Calculated properties

surface-hydroxylated m-HfO₂(1̄11) (2.3 OH_t and 2.3 OH_br per nm²), surface Hf atom (bonded to 6 O, and to N of the adsorbate; 1.8 Å below the adsorbate-free surface's top heavy atom; one of 2 alike) beside the adsorbed product of the step O-Hf(C5H5)(NMe2)2* + O3 → O-Hf(NMe2)2(C5H5O3)* (earlier: HfCp(NMe2)3 binds at O-H and loses NMe2 as HNMe2), adsorbate coverage of 0.76 per nm²; r2SCAN ΔSCF on r2SCAN+rVV10 geometries (remark: its lab check passed, but had no case like this; the product may have lower forms; less sure for a transition metal in a compound); hafnium 4f7/2 core-electron binding energy shift (ΔCEBE) from the same level in the substrate: -0.02 eV; initial-state contribution to the Hf 4f7/2 core-level shift relative to the substrate peak: 0.00 eV; ΔBE_final(Hf 4f7/2) vs. substrate peak: -0.02 eV